Q: What does r2SCAN+rVV10 on rescaled rev-vdW-DF2 geometries give for stepped Mo(321) with one Mo atom at a depth of 2.3 Å replaced by Ni (remark: the same calculation in rev-vdW-DF2 missed its lab check on pure metals)?
A: The substitutional defect formation energy E_f (μ_Ni from ferromagnetic bulk Ni, μ_Mo from bulk Mo) is 1.11 eV and the ΔE_seg (this site minus the equivalent site at 4.0 Å depth) is 0.11 eV.

Task: estimate the BEEF-vdW on rescaled rev-vdW-DF2 geometries result for the Al3Ti(110) slab with one Ag atom substituted at the Ti site 4.0 Å below its Al-terminated surface (remark: the same calculation in rev-vdW-DF2 missed its lab check on pure metals).
Answer: Ag_Ti defect formation energy with chemical potentials from solid Ag and solid Ti 1.60 eV

Task: estimate the r2SCAN+rVV10 on rescaled rev-vdW-DF2 geometries result for one Br atom filling a single Si vacancy 0.3 Å beneath the Ni/Si-terminated (111) facet of NiSi (unit cell with b < a < c, Br leaves the site during geometry optimization) (remark: the same calculation in rev-vdW-DF2 missed its lab check on pure metals).
Answer: Br-for-Si substitutional energy with μ(Br) = E(HBr, gas) − ½E(H2, gas) and μ(Si) = E(solid Si) per atom -0.30 eV and ΔE_seg (this site minus the equivalent site at 4.9 Å depth) -3.72 eV

Task: estimate the rev-vdW-DF2 result for Ag in place of one Sc atom 0.2 Å below the Al/Sc-terminated Al3Sc(111) surface (remark: this method missed its lab check on pure metals).
Answer: Ag_Sc defect formation energy with chemical potentials from solid Ag and solid Sc 1.75 eV and ΔE_seg (this site minus the equivalent site at 4.9 Å depth) -0.96 eV

Q: What does BEEF-vdW on rescaled rev-vdW-DF2 geometries give for a single I_Si defect 4.4 Å beneath the Si-terminated t-WSi2(112) surface (remark: the same calculation in rev-vdW-DF2 missed its lab check on pure metals)?
A: The I-for-Si substitutional energy with μ(I) = E(HI, gas) − ½E(H2, gas) and μ(Si) = E(solid Si) per atom is 4.50 eV.

Q: What does rev-vdW-DF2 give for I-substituted Mo3Si(110) (Si-terminated, one Si → I, site depth 3.2 Å) (remark: this method missed its lab check on pure metals)?
A: The I-for-Si substitutional energy with μ(I) = E(HI, gas) − ½E(H2, gas) and μ(Si) = E(solid Si) per atom is 4.61 eV.

Task: estimate the r2SCAN+rVV10 on rescaled rev-vdW-DF2 geometries result for a ferromagnetic Ni(100) slab with one B-for-Ni substitution 1.7 Å below the surface (remark: the same calculation in rev-vdW-DF2 missed its lab check on pure metals).
Answer: ΔE for host + BH3(g) → host with B replacing one Ni + 3/2 H2(g) + Ni(s, ferromagnetic) -0.52 eV and ΔE_seg (this site minus the equivalent site at 5.2 Å depth) -0.24 eV

Task: estimate the BEEF-vdW on rescaled rev-vdW-DF2 geometries result for Ta substituting for one Al atom in the first layer of the Al(111) surface (remark: the same calculation in rev-vdW-DF2 missed its lab check on pure metals).
Answer: Ta_Al defect formation energy with chemical potentials from solid Ta and solid Al -0.03 eV and ΔE_seg (this site minus the equivalent site at 4.7 Å depth) 0.84 eV

Q: What does rev-vdW-DF2 give for one Ni atom filling a single Ir vacancy 2.3 Å beneath the Al/Ir-terminated (110) facet of IrAl (remark: this method missed its lab check on pure metals)?
A: The substitutional defect formation energy E_f (μ_Ni from ferromagnetic bulk Ni, μ_Ir from bulk Ir) is 0.49 eV and the ΔE_seg (this site minus the equivalent site at 4.4 Å depth) is -0.25 eV.

Task: estimate the RPBE on rescaled rev-vdW-DF2 geometries result for substitutional B at the Mo site 2.4 Å below the Si-terminated (10-11) surface of hexagonal MoSi2 (B does not stay on-site when relaxed) (remark: the same calculation in rev-vdW-DF2 missed its lab check on pure metals; metastable, as the impurity lies lower away from the site).
Answer: substitutional incorporation energy (B source: gaseous BH3 minus 3/2 H2, Mo sink: crystalline Mo) 2.98 eV

Task: estimate the RPBE on rescaled rev-vdW-DF2 geometries result for B substituting for one Rh atom in the first layer of the Rh(110) surface (B does not stay on-site when relaxed) (remark: the same calculation in rev-vdW-DF2 missed its lab check on pure metals).
Answer: substitutional incorporation energy (B source: gaseous BH3 minus 3/2 H2, Rh sink: crystalline Rh) -1.20 eV and ΔE_seg (this site minus the equivalent site at 5.2 Å depth) -1.22 eV

Q: What does BEEF-vdW on rescaled rev-vdW-DF2 geometries give for Cu-substituted NiSi2(111) (Si-terminated, one Si → Cu, site depth 3.0 Å) (remark: the same calculation in rev-vdW-DF2 missed its lab check on pure metals)?
A: The Cu_Si defect formation energy with chemical potentials from solid Cu and solid Si is -0.12 eV and the ΔE_seg (this site minus the equivalent site at 4.6 Å depth) is 0.11 eV.